Computed values

AuSbS2 (P21/c) | r2SCAN | density: 5.91 g/cm³ | energy above competing phases: 21 meV/atom | cohesive energy: 3.18 eV/atom